First-principles data

TaVC (P3m1) was studied in PET-OMat-S (machine-learned potential), where its bulk modulus K equals 221 GPa.
CrMoN2 (P-3m1) was studied in MACE-MPA-0 (machine-learned potential), where its bulk modulus K equals 411 GPa.
Within PET-OMat-S (machine-learned potential), Sr2Pt5Cd5 (P-6m2, no. 187) is found to have a bulk modulus K of 81 GPa.
BAlAsSb (Pm, no. 6) was studied in SevenNet-0 (machine-learned potential), where its bulk modulus K equals 69 GPa.